Calculations on an O atom (bonded to 3 Zn; to 4 Zn without the defect; 3.51 Å from the defect) at interstitial H (charge +1; as a hydroxyl; nearest metals Zn at 2.3 Å, Zn at 2.4 Å, In at 2.7 Å, Zn at 2.9 Å and Zn at 3.2 Å) in amorphous ternary oxide containing indium and zinc in a mole ratio of 1 to 3 with r2SCAN (remark: not checked against measurements; a learned potential made the glass; includes a lasting rearrangement of the glass; without the cell's charged background, about 0.2 eV higher per unit of positive charge; with the core hole its sign may differ) yield an initial-state O 1s core-level binding energy shift relative to the O average in the defect-free film of -0.31 eV and an initial-state O 1s core-level shift (CLS) from the same atom's binding energy in the pristine structure of -0.06 eV.
With PBEsol, we obtain for diffusion of the interstitial B along the (011) twin boundary in C54 TiSi2 (with a the shortest axis and c the longest) (remark: not checked against measurements) a migration energy along [100] of 1.72 eV, a migration energy along [011̄] of 1.46 eV, a migration barrier along the easiest direction, referenced to bulk of -0.29 eV and a migration barrier in the easiest direction minus the bulk's, plus the segregation energy of -0.40 eV.
With G0W0@ωB97X-D3(BJ)//ωB97X-D3(BJ), we obtain for gaseous PbOF2 (name: difluorooxolead) (remark: not checked against measurements) an EB of occupied level 8 (numbered from the HOMO, degenerate levels grouped) of 35.8 eV.
Calculations on the homogeneous gas-phase protolytic reaction between GeCl₄ and CH₃CH₂OH producing GeCl₃OCH₂CH₃ and HCl with PW6B95-D3(BJ)//ωB97X-D3(BJ) (remark: the same calculation in ωB97M-V missed its lab check on activation energies) yield an enthalpy of the singlet transition state relative to the separated reactants at 298 K of 63.4 kJ/mol.